Calculated properties

| Compound | Space group | Theory | Largest atomic moment [μB] | Magnetisation [T] | Size of the spin polarisation at Fermi level [%] | Lead of parallel spins over the best other order [meV per magnetic atom] |
|---|---|---|---|---|---|---|
| Li2Pt6Ru3IrO12 | P312, no. 149 | r²SCAN | 1.15 | 0.05 | 9 | -7 |